| Compound | Symmetry | System | Theory | Remark | Ionization energy [eV] |
|---|---|---|---|---|---|
| triclinic AgBSe₂ | P1̄, no. 2 | 2D sheet, 1 layer | v2-sregTM | - | 5.73 |
| SrMnZrN₃ | - | (110)-cut slab, about 9 Å thick (on the ordered crystal's own axes), with Ba for the outermost Sr | HSE06 | doubtful | 2.86 |
| monoclinic ZrSnS₄ | Cm, no. 8 | 2D sheet, 2 layers | rVV10 | - | 6.71 |
| BaPbCl4 | P4/mmm | (101) surface, 12.2 Å film | PBEsol | - | 6.89 |
| monoclinic Sc₂BiSbTe₆ | Pm, no. 6 | 2D sheet, 2 layers | rev-vdW-DF2 | doubtful | 5.92 |
| InGa₅Te₃Se₃ | - | 2D sheet | PBEsol | doubtful | 5.17 |
| Mo₂SSe₂Te | - | 2D sheet | r²SCAN+D3(BJ)-ATM | doubtful | 5.57 |
| (110)-oriented monoclinic SnSi₂Ge₃ surface | C2/m, no. 12 | 7.9 Å film, hydrogen-capped | r²SCAN | - | 4.64 |
| ZnPo | F-43m | (110) surface, 20.0 Å film | HISS | - | 5.33 |
| (100)-oriented monoclinic InGa₃Al₂N₆ surface | C2, no. 5 | 9.6 Å film | PBEsol | - | 5.78 |
| (100)-oriented stannite-type Cu₂CdSiTe₄ surface | - | 9.1 Å film | LDA | doubtful: the cells may differ in a second way, such as a distortion that only some of them made, so their differences needn't come from the stated change | 5.10 |
| RbSr2BiO5 | Immm | (100) surface, 8.5 Å film | HSE06 | - | 5.12 |